First-principles data

r2SCAN molecular dynamics predicts that the recoil ejection of CuF from the surface of initially bare Cu(111), then modified (added F: 4.6 per nm²) (kick along the outward normal to the group CuF as a whole with ligands that it shared with its neighbours, which has 9 Cu-Cu and 2 F-Cu bonds to the surface and whose Cu lies 1.45 Å below the highest atom, 0.66 nm² cell at 0 K, one trajectory after a recoil of 5.387 eV) (remark: may be off, as the trajectory didn't conserve energy well) has a magnetic moment within the CuF's atomic spheres (at 155.03 fs) of 0.00 μB.